DFT results

* Al3O3N glass, one Kr atom, at one cell's bottleneck, in a ring of 5 Al, 2 N and 3 O atoms, centred 1.84 Å from the nearest atom of the undisturbed glass, closest contact Kr to N 2.47 Å: r2SCAN on r2SCAN+rVV10 geometries (remark: not checked against measurements; a learned potential made the glass; bonds of the glass change; a lower path may be missing) barrier to permeation (highest point of the easiest path through the glass, relative to the free gas) 7.27 eV, barrier to diffusion (highest point of the easiest path through the glass, relative to the lowest site) 3.58 eV
* InGaZnO4 glass, one Ar atom, at one cell's bottleneck, centred 1.95 Å from the nearest atom of the undisturbed glass, closest contact Ar to O 2.51 Å: r2SCAN on r2SCAN+rVV10 geometries (remark: not checked against measurements; a learned potential made the glass; bonds of the glass change; the gas only turns or shifts at the saddle; the barrier is only a lower bound for its path; a lower path may be missing; the top is approximate, as no saddle converged) barrier to permeation (highest point of the easiest path through the glass, relative to the free gas) 4.01 eV, barrier to diffusion (highest point of the easiest path through the glass, relative to the lowest site) 2.36 eV